First-principles data

Compound & Space group & Functional & Remark & Magnetic moment per atom [μB per atom] \\
\hline
orthorhombic BiRhTe & Pmn2$_1$ & r2SCAN & - & 0.00 \\
hexagonal Co$_6$IrPd & P$\bar{6}$m2 & r2SCAN & - & 1.54 \\
tetragonal LaAgOSe & P4/nmm & r2SCAN & - & 0.00 \\
hexagonal RbTlS & P6$_3$/mmc & HSEsol & - & 0.00 \\
tetragonal PtCuZn & I4mm & r2SCAN & - & 0.00 \\
tetragonal CsKNi$_2$F$_6$ & P4/mmm & r2SCAN & - & 0.00 \\
rhombohedral Cr$_3$AsS$_7$ & R3 & r2SCAN & - & 0.82 \\
KAuSn & P63/mmc & r2SCAN & - & 0.00 \\
tetragonal Sc$_2$W$_7$In & P4/nmm & PBE & - & 0.00 \\
orthorhombic Cs$_2$Ni$_3$S$_4$ & Fddd & r²SCAN+rVV10 & - & 0.00 \\
rhombohedral Ce$_2$Co$_3$Be & R$\bar{3}$m & PBE & - & 0.00 \\
tetragonal CsBaBi & P4/nmm & PBE & - & 0.00 \\
orthorhombic RbFeTi$_2$O$_6$ & Cmcm & r2SCAN & - & 0.00 \\
rhombohedral Cs$_3$Cr$_4$O$_{12}$ & R3 & r2SCAN & the magnetic order is undecided & 0.16 \\
monoclinic titanous chloride (TiCl$_3$) & C2/m & r²SCAN+U+rVV10 & the magnetic order is undecided & 0.25 \\
hexagonal Sc$_3$Hf$_3$FeGa$_2$ & P$\bar{6}$2m & PBE & - & 0.00 \\